DFT results

Q: What does PBEsol give for Sc-substituted perovskite SrZrO₃ (1 Sc_Zr + 1 H_i per 8 f.u.) (minimum-energy configuration among those sampled, fully optimized, P1 symmetry, a ≤ b ≤ c in pseudocubic notation, monodomain, clamped-cell response at 0 K) (remark: not checked against measurements; the cell is polar, so this may be a frozen ferroelectric's response)?
A: The permittivity between fields of ±1 MV/cm (along c) is 38.6, the polarization induced by 1 MV/cm (along c, in the stiffer sense) is 3.32 μC/cm², the energy density stored at 1 MV/cm (along c, in the stiffer sense) is 1.66 J/cm³, the polarization induced by 1 MV/cm (along c, in the softer sense) is 3.34 μC/cm² and the energy density stored at 1 MV/cm (along c, in the softer sense) is 1.66 J/cm³.

Q: What does LDA give for perovskite-type CaTiO₃ in which sodium replaces 1 of the calcium atoms and fluorine replaces 1 of the oxygen atoms in 8 formula units (most stable configuration found, fully relaxed, Pm symmetry, pseudocubic a ≤ b ≤ c, clamped single-domain values at 0 K) (remark: the same calculation in r2SCAN+rVV10 missed its lab check; the perovskite cell's tilts and polarity may come from its cation order; the cell is polar, so this may be a frozen ferroelectric's response; r2SCAN+rVV10 overestimates undoped CaTiO3's permittivity)?
A: The permittivity between fields of ±1 MV/cm (along b) is 107, the polarization induced by 1 MV/cm (along b) is 9.41 μC/cm² and the energy density stored at 1 MV/cm (along b) is 4.27 J/cm³.

Task: estimate the r²SCAN+rVV10 with PBEsol's Born charges and ε∞ result for rutile TiO₂ with 1 In_Ti and 1 Li_i per 16-f.u. cell (most stable of the configurations considered, sp. gr. P1, a ≤ b (ideal rutile axes), single domain at 0 K, cell fixed at its stress-free shape and volume) (remark: this method missed its lab check; the rutile cell can't hold a distortion that may lower it; undoped rutile TiO2 comes out much too soft).
Answer: permittivity between fields of ±1 MV/cm (along c) 171, polarization induced by 1 MV/cm (along c, in the stiffer sense) 14.05 μC/cm², energy density stored at 1 MV/cm (along c, in the stiffer sense) 6.77 J/cm³, polarization induced by 1 MV/cm (along c, in the softer sense) 16.11 μC/cm² and energy density stored at 1 MV/cm (along c, in the softer sense) 8.12 J/cm³

Q: What does PBEsol give for perovskite CaTiO3 with 1 Ce for Ti in 8 formula units (stress-free, space group P1, pseudocubic axes a ≤ b ≤ c, single domain at 0 K and fixed strain) (remark: the same calculation in r2SCAN+rVV10 missed its lab check; seems to include a switch that may be irreversible; the cell is polar, so this may be a frozen ferroelectric's response; r2SCAN+rVV10 overestimates undoped CaTiO3's permittivity)?
A: The permittivity between fields of ±1 MV/cm (along a) is 120, the polarization induced by 1 MV/cm (along a, in the stiffer sense) is 6.63 μC/cm², the energy density stored at 1 MV/cm (along a, in the stiffer sense) is 3.40 J/cm³, the polarization induced by 1 MV/cm (along a, in the softer sense) is 14.40 μC/cm² and the energy density stored at 1 MV/cm (along a, in the softer sense) is 3.06 J/cm³.

Task: estimate the r²SCAN+rVV10 with PBEsol's Born charges and ε∞ result for a (110) superlattice composed of the perovskites SrTiO₃ and SrHfO₃ ((1/3) cation-plane superlattice, fully relaxed to zero stress, SG P21, pseudocubic setting a ≤ b, single-domain, 0 K, constant strain) (remark: not checked against measurements; the cell is polar, so this may be a frozen ferroelectric's response; omits the quantum motion that keeps real SrTiO3 non-polar).
Answer: permittivity between fields of ±1 MV/cm (normal to the layers) 37.2, polarization induced by 1 MV/cm (normal to the layers) 3.21 μC/cm² and energy density stored at 1 MV/cm (normal to the layers) 1.60 J/cm³

Task: estimate the PBEsol result for Sn-doped BaZrO₃ perovskite (2 Sn replacing Zr per 8 f.u.) (one quasi-random cell, stress-free, space group Cmcm, pseudocubic axes a ≤ b ≤ c, single domain at 0 K and fixed strain) (remark: not checked against measurements; its symmetry isn't settled).
Answer: permittivity between fields of ±1 MV/cm (along c) 43.9, polarization induced by 1 MV/cm (along c) 3.79 μC/cm² and energy density stored at 1 MV/cm (along c) 1.88 J/cm³

Task: estimate the r²SCAN+rVV10 with PBEsol's Born charges and ε∞ result for rock-salt MgO with 1 Ti for Mg and 1 Mg vacancy in 16 formula units (lowest arrangement found, stress-free, space group I4/mmm, pseudocubic axes a ≤ b ≤ c, single domain at 0 K and fixed strain) (remark: not checked against measurements; r2SCAN+rVV10 misses the rise in permittivity seen in real (Be,Mg)O films).
Answer: permittivity between fields of ±1 MV/cm (along b) 12.9, polarization induced by 1 MV/cm (along b) 1.06 μC/cm² and energy density stored at 1 MV/cm (along b) 0.53 J/cm³

Task: estimate the LDA result for perovskite-phase CaTiO₃ with 1 gallium and 1 tantalum co-substituted for titanium in every 8 formula units (minimum-energy configuration among those sampled, fully optimized, P1 symmetry, a ≤ b ≤ c in pseudocubic notation, monodomain, clamped-cell response at 0 K) (remark: the same calculation in r2SCAN+rVV10 missed its lab check; the cell is polar, so this may be a frozen ferroelectric's response; r2SCAN+rVV10 overestimates undoped CaTiO3's permittivity).
Answer: permittivity between fields of ±1 MV/cm (along b) 121, polarization induced by 1 MV/cm (along b, in the stiffer sense) 10.31 μC/cm², energy density stored at 1 MV/cm (along b, in the stiffer sense) 4.33 J/cm³, polarization induced by 1 MV/cm (along b, in the softer sense) 10.90 μC/cm² and energy density stored at 1 MV/cm (along b, in the softer sense) 4.34 J/cm³

Task: estimate the r²SCAN+rVV10 with PBEsol's Born charges and ε∞ result for a (001) superlattice composed of the perovskites BaTiO₃ and CaTiO₃ (1 and 1 cation planes in turn, stress-free, space group Pmm2, pseudocubic axes a ≤ b, single domain at 0 K and fixed strain) (remark: this method missed its lab check; the cell is polar, so this may be a frozen ferroelectric's response).
Answer: permittivity between fields of ±1 MV/cm (normal to the layers) 115, polarization induced by 1 MV/cm (normal to the layers) 10.08 μC/cm² and energy density stored at 1 MV/cm (normal to the layers) 4.71 J/cm³

Q: What does LDA give for TiO₂ in the rutile structure with Ti partially replaced by Zn and Ta (4 and 8, respectively, in 12 formula units) (lowest-energy ordering found, zero-stress cell, space group P42/mnm, a and b of the ideal rutile cell chosen so that a ≤ b, single domain at 0 K under fixed strain) (remark: the same calculation in r2SCAN+rVV10 missed its lab check; undoped rutile TiO2 comes out much too soft)?
A: The permittivity between fields of ±1 MV/cm (along b) is 36.1, the polarization induced by 1 MV/cm (along b) is 3.10 μC/cm² and the energy density stored at 1 MV/cm (along b) is 1.55 J/cm³.